Calculated properties

* amorphous indium gallium oxide with an atomic In:Ga ratio of 1:2, O atom (neighbours Ga at 1.88 Å (which has 5 O), In at 2.06 Å (6 O), In at 2.17 Å (6 O); 3.12 Å from the defect) at an O vacancy (charge 0; the missing O was bonded to 3 Ga; nearest metals Ga at 1.5 Å, Ga at 1.5 Å, Ga at 2.4 Å, Ga at 3.0 Å and Ga at 3.0 Å): LAK on r2SCAN geometries (remark: such values missed their lab check; a learned potential made the glass) ¹⁷O NMR quadrupolar coupling parameter C_Q 3.24 MHz, EFG tensor asymmetry 0.40
* amorphous multicomponent oxide with In, Ga and Zn cations in a mole ratio of 2:1:1, O atom (bonded to 1 In, 1 Ga and 1 Zn; 2.73 Å from the defect) at an O vacancy with one H 2.9 Å away (charge -1; as H on metal; the missing O was bonded to 2 In, 1 Ga and 1 Zn; the metals nearest to the vacant site are Ga at 1.6 Å, In at 1.9 Å, Zn at 2.3 Å, In at 2.3 Å and Zn at 3.0 Å): HSE06 on r2SCAN geometries (remark: such values missed their lab check; a learned potential made the glass; it may ionize in a larger cell; metals trap two of the electrons, and in HSE06 such forms are almost never as stable as charge +1) ¹⁷O NMR quadrupolar coupling parameter C_Q 5.37 MHz
* amorphous In-Ga oxide (In:Ga = 2:1), O atom (bonded to 2 In and 1 Ga; 3.18 Å from the defect) at interstitial H (charge +1; as a hydroxyl; nearest metals Ga at 2.3 Å, In at 2.4 Å, Ga at 2.6 Å, In at 3.0 Å and In at 3.4 Å): DFT (r2SCAN) (remark: such values missed their lab check; a learned potential made the glass) ¹⁷O NMR quadrupolar coupling parameter C_Q 4.01 MHz, EFG tensor asymmetry 0.75
* a-InGaZnO₄ (low density, 5.24 g/cc), O atom (bonded to 4 In; 3.55 Å from the defect) at an O vacancy with one H 4.2 Å away (charge -1; as H on metal; the missing O was bonded to 2 In and 1 Zn; the metals nearest to the vacant site are In at 1.6 Å, In at 1.8 Å, Zn at 2.2 Å, Zn at 2.6 Å and In at 3.4 Å): LAK on r2SCAN geometries (remark: such values missed their lab check; a learned potential made the glass; metals trap two of the electrons, and in HSE06 such forms are almost never as stable as charge +1) ¹⁷O NMR quadrupolar coupling parameter C_Q 2.38 MHz
* amorphous In-Ga-Zn oxide (In:Ga:Zn = 10:1:1), O atom (bonded to 3 In and 1 Zn; 3.49 Å from the defect) at interstitial H (charge +1; as a hydroxyl; nearest metals Zn at 2.5 Å, In at 2.8 Å, In at 2.9 Å, In at 2.9 Å and In at 3.0 Å): LAK on r2SCAN geometries (remark: such values missed their lab check; a learned potential made the glass) ¹⁷O NMR quadrupolar coupling parameter C_Q 3.14 MHz
* amorphous multicomponent oxide with In, Ga and Zn cations in a mole ratio of 2:3:1, O atom (bonded to 1 In and 2 Ga; 3.58 Å from the defect) at interstitial H (charge -1; as a hydroxyl; nearest metals Ga at 2.4 Å, Ga at 2.5 Å, In at 2.6 Å, Ga at 2.7 Å and In at 2.9 Å): LAK on r2SCAN geometries (remark: such values missed their lab check; a learned potential made the glass; it may ionize in a larger cell; metals trap two of the electrons, and in HSE06 such forms are almost never as stable as charge +1) ¹⁷O NMR quadrupolar coupling parameter C_Q 4.12 MHz
* amorphous multicomponent oxide with In, Ga and Zn cations in a mole ratio of 3:2:1, O atom (neighbours Ga at 1.91 Å (which has 4 O), In at 2.05 Å (5 O), In at 2.14 Å (5 O); 2.52 Å from the defect) at an O vacancy holding one H (charge -1; as H on metal; the missing O was bonded to 2 In, 1 Ga and 1 Zn; nearest metals Ga at 1.9 Å, Zn at 2.1 Å, In at 2.2 Å, In at 2.4 Å and In at 3.6 Å): LAK on r2SCAN geometries (remark: such values missed their lab check; a learned potential made the glass; it may ionize in a larger cell; metals trap two of the electrons, and in HSE06 such forms are almost never as stable as charge +1) ¹⁷O NMR quadrupolar coupling parameter C_Q 3.21 MHz, EFG tensor asymmetry 0.42
* amorphous indium zinc oxide with an atomic In:Zn ratio of 2:1, O atom (bonded to 4 In; 3.57 Å from the defect) at interstitial H (charge -1; as a hydroxyl; nearest metals Zn at 2.2 Å, In at 2.3 Å, In at 2.4 Å, In at 2.6 Å and Zn at 2.7 Å): LAK on r2SCAN geometries (remark: such values missed their lab check; a learned potential made the glass; it may ionize in a larger cell; metals trap two of the electrons, and in HSE06 such forms are almost never as stable as charge +1; includes a lasting rearrangement of the glass) ¹⁷O NMR quadrupolar coupling parameter C_Q -1.36 MHz
* amorphous multicomponent oxide with In, Ga and Zn cations in a mole ratio of 1:1:2, O atom (bonded to 2 In and 1 Zn; 3.49 Å from the defect) at an O vacancy with one H 3.1 Å away (charge -1; as H on metal; the missing O was bonded to 1 In, 1 Ga and 2 Zn; the metals nearest to the vacant site are In at 1.7 Å, In at 2.1 Å, Zn at 2.2 Å, Ga at 2.7 Å and Zn at 3.2 Å): DFT (r2SCAN) (remark: such values missed their lab check; a learned potential made the glass; metals trap two of the electrons, and in HSE06 such forms are almost never as stable as charge +1; includes a lasting rearrangement of the glass) ¹⁷O NMR quadrupolar coupling parameter C_Q 2.78 MHz, EFG tensor asymmetry 0.08
* amorphous gallium zinc oxide with an atomic Ga:Zn ratio of 1:5, O atom (bonded to 4 Zn; to 3 Zn without the defect; 3.62 Å from the defect) at interstitial H (charge -1; as a hydroxyl; nearest metals Zn at 2.4 Å, Zn at 2.6 Å, Zn at 2.7 Å, Zn at 2.7 Å and Zn at 2.7 Å): LAK on r2SCAN geometries (remark: such values missed their lab check; a learned potential made the glass; metals trap two of the electrons, and in HSE06 such forms are almost never as stable as charge +1; includes a lasting rearrangement of the glass) ¹⁷O NMR quadrupolar coupling parameter C_Q 1.47 MHz
* amorphous In-Zn oxide (In:Zn = 5:1), O atom (bonded to 4 In at 2.12 to 2.24 Å), defect-free, quenched sample 6: HSE06 on r2SCAN geometries (remark: such values missed their lab check; a learned potential made the glass) ¹⁷O NMR quadrupolar coupling parameter C_Q -2.28 MHz
* amorphous Ga-Zn oxide (Ga:Zn = 1:1), O atom (bonded to 2 Ga and 1 Zn at 1.84 to 1.97 Å), defect-free, quenched sample 7: HSE06 on r2SCAN geometries (remark: such values missed their lab check; a learned potential made the glass) ¹⁷O NMR quadrupolar coupling parameter C_Q 4.69 MHz
* amorphous In-Zn oxide (In:Zn = 1:3), O atom (bonded to 3 In and 1 Zn; 3.70 Å from the defect) at an O vacancy (charge 0; the missing O was bonded to 2 In and 2 Zn; nearest metals In at 1.5 Å, In at 2.0 Å, Zn at 2.5 Å, Zn at 2.9 Å and Zn at 3.0 Å): HSE06 on r2SCAN geometries (remark: such values missed their lab check; a learned potential made the glass; includes a lasting rearrangement of the glass) ¹⁷O NMR quadrupolar coupling parameter C_Q 4.34 MHz
* amorphous multicomponent oxide with In, Ga and Zn cations in a mole ratio of 1:3:6, O atom (bonded to 1 Ga and 2 Zn; 3.30 Å from the defect) at an O vacancy (charge 0; the missing O was bonded to 1 Ga and 3 Zn; nearest metals Zn at 1.5 Å, Ga at 1.6 Å, Zn at 2.0 Å, Zn at 2.7 Å and Zn at 3.5 Å): LAK on r2SCAN geometries (remark: such values missed their lab check; a learned potential made the glass) ¹⁷O NMR quadrupolar coupling parameter C_Q 3.94 MHz
* amorphous Ga-Zn oxide (Ga:Zn = 1:2), O atom (bonded to 1 Ga and 3 Zn; 3.15 Å from the defect) at interstitial H (charge -1; as H on metal; nearest metals Zn at 1.6 Å, Zn at 2.0 Å, Zn at 2.4 Å, Ga at 2.5 Å and Ga at 2.9 Å): HSE06 on r2SCAN geometries (remark: such values missed their lab check; a learned potential made the glass; usually not the lowest form at this charge; includes a lasting rearrangement of the glass) ¹⁷O NMR quadrupolar coupling parameter C_Q 2.60 MHz
* amorphous multicomponent oxide with In, Ga and Zn cations in a mole ratio of 5:1:6, O atom (bonded to 1 In and 3 Zn; 3.16 Å from the defect) at an O vacancy holding two H (charge 0; as one H on metal and a hydroxyl; the missing O was bonded to 2 In and 1 Ga; nearest metals Ga at 1.9 Å, In at 2.3 Å, In at 2.5 Å, Zn at 3.2 Å and Zn at 3.8 Å): LAK on r2SCAN geometries (remark: such values missed their lab check; a learned potential made the glass; it may ionize in a larger cell) ¹⁷O NMR quadrupolar coupling parameter C_Q -2.73 MHz